Compound	Symmetry	System	Functional	Remark	Substitutional energy [eV]
Pd6TaSc	P4/mmm	point defect Zr_{Sc}, site fraction 1/4	PET-OMAD-S (machine-learned potential)	-	0.5
Ti2HfN3	P-3m1	point defect B_{N} (next to 3 Hf and 3 Ti), site fraction 1/12	DFT-PBE	doubtful	2.4
HgCd2S2Se	P3m1	Ga substituting for Cd (next to 1 S and 3 Se), 1 in 8	DFT-PBEsol	-	0.2
Al4ZnPd	I222	point defect In_{Zn}, 1-in-4 doping, with -1.2% equibiaxial strain parallel to (100)	DFT-PBE	-	1.4
Al2Ga2InSb5	R3m	point defect Ge_{Sb} (next to 1 Al and 3 Ga), site fraction 1/20	SevenNet-l3i5+D3(BJ) (machine-learned potential)	-	0.1
ordered Cd0.5Zn0.5Te	R3m	point defect I_{Te} (next to 3 Cd and 1 Zn), site fraction 1/14	optB88-vdW	doubtful: it includes the strain energy of another functional's geometry	0.4
InSc2Y3N6	P3m1	point defect Sr_{Y} (site 3 of 3), site fraction 1/9	DFT-PBEsol	-	3.5
AlGa2In3N6	Cm	point defect Hg_{Ga} (site 1 of 2), site fraction 1/6	BLYP+D3	doubtful: it includes the strain energy of another functional's geometry	3.8
Al2Se3	R3	point defect Sb_{Se} (site 2 of 4), site fraction 1/24	DFT-r2SCAN	-	2.0
NbHf3C4	R-3m	point defect P_{C} (next to 6 Hf), site fraction 1/16	DFT-r2SCAN	-	1.0
hexagonal WSi2	-	point defect Ga_{Si}, site fraction 1/18	AM05	doubtful: it includes the strain energy of another functional's geometry	0.3
Si4Ge3Sn	R3m	Ga substituting for Sn, 1 in 4	optB88-vdW	doubtful: it includes the strain energy of another functional's geometry	-0.3
Al5GaAs6	Pmm2	point defect Sn_{As} (site 2 of 4), site fraction 1/12	DFT-PBEsol	-	1.9
TiNbC2	R-3m	B substituting for C, 1 in 14	DFT-PBE	-	0.5
MoWSe2Te2	P-6m2	point defect Cl_{Se}, site fraction 1/8	DFT (LDA)	doubtful: it includes the strain energy of another functional's geometry	0.6
InSc2N3	P-3m1	point defect Sn_{In}, site fraction 1/6	DFT-PBE	-	0.3
ordered Mg0.25Zn0.75O	P3m1	point defect Li_{Mg}, site fraction 1/4	DFT-r2SCAN	-	3.5
InBr	Cmcm	point defect Te_{Br}, site fraction 1/12	rev-vdW-DF2	-	1.9
Sn2PbBaO6	I-42m	point defect Sc_{Sn}, site fraction 1/6	DFT-PBE	-	-3.6
MoW2NbS8	P-6m2	point defect P_{S} (site 1 of 4), site fraction 1/24	PBE+D3(BJ)	-	1.9
SnGe4C	P3m1	point defect Sb_{Sn}, site fraction 1/4	DFT-r2SCAN	-	0.1
AlGaMgO4	Imma	point defect Sb_{Mg}, site fraction 1/4	PET-OMat-S (machine-learned potential)	-	6.8
rock-salt PbTe	Fm-3m	Ag substituting for Pb, 1 in 16	SevenNet-0 (machine-learned potential)	-	0.9
InGaAsSb	R3m	Sn substituting for Ga, 1 in 7	DFT-PBEsol	-	0.4
InP	I-4m2	point defect Sn_{In}, 1-in-16 doping, with -0.5% equibiaxial strain parallel to (001)	PET-OMat-S (machine-learned potential)	-	0.5
Ta	Im-3m	Sc substituting for Ta, 1 in 32	DFT-r2SCAN	-	1.0
Ni2YSi2	I4/mmm	point defect Sb_{Si}, site fraction 1/10	PET-MAD-S 1.6 (machine-learned potential)	-	0.8
Ti7PtSi8	Pm	As substituting for Si (site 1 of 8), 1 in 16	DFT-r2SCAN	doubtful: it includes the strain energy of another functional's geometry	0.4
WMoSTe3	P3m1	Bi substituting for Mo, 1 in 4	DFT (LDA)	doubtful: it includes the strain energy of another functional's geometry	3.4
Ag2O	P42/nnm	point defect H_{O}, 1-in-8 doping, with -1.6% equibiaxial strain parallel to (001)	DFT-PBE	doubtful	1.3
cubic SrTiO3	Pm-3m	F substituting for O, 1 in 24	DFT-PBEsol	doubtful	-0.5
ordered Hf0.75Ti0.25C	Pm-3m	point defect B_{C} (next to 4 Hf and 2 Ti), site fraction 1/16	DFT-r2SCAN	-	1.3